crystal	symmetry	case	method	result
yttrium chromium indium nitride Y6CrIn2N3	C2/m	-	PBEsol+SOC	net magnetic moment μ 0.36 μB per atom
ZnSc2In intermetallic	Pmmm	-	PBEsol	bulk modulus 79 GPa
titanium tin oxide TiSn2O6	P-31m	-	LDA+U	wavenumber of the lowest-lying optical phonon at the Brillouin zone centre (negative if imaginary) 63.98 1/cm
VAu intermetallic	P4/nmm	cell parameters taken from TiAu	PET-OMat-S (machine-learned potential)	wavenumber of the lowest-lying optical phonon at the Brillouin zone centre (negative if imaginary) 55.02 1/cm
ZrCdGa2 intermetallic	P4/mmm	-	vdW-DF2	heat of formation -0.21 eV/atom
CuNiGe3O8	Cm	-1.5% equibiaxial strain in (100)	HSE06	largest O–ligand distance in the first coordination shell 2.105 Å; out-of-plane strain ε⊥ for the (100) orientation 1.039 %
Nb3In intermetallic	P4/mmm	-	LDA	DOS within ~0.4 eV of EF 0.649 states/eV per atom
rubidium potassium sodium bromide RbK2NaBr4	P2/m	+3% equibiaxial strain in (001)	r2SCAN+D3(BJ)-ATM	E(ε) − E(0) 4.176 meV/atom; average in-plane stress (tensile positive) 0.629 GPa
RbB2NbO6	R-3	-	PBEsol	heat of formation -2.54 eV/atom
TaAu3Zn2 intermetallic	P4/mmm	cell parameters taken from TaCu3Zn2	r2SCAN+SOC	DOS within ~0.2 eV of EF 0.314 states/eV per atom
CaZr2Ir2 intermetallic	Fmmm	-	r²SCAN	volume 22.4 Å³/atom
HfZr2 intermetallic	I4/mmm	-	r²SCAN	heat of formation 0.06 eV/atom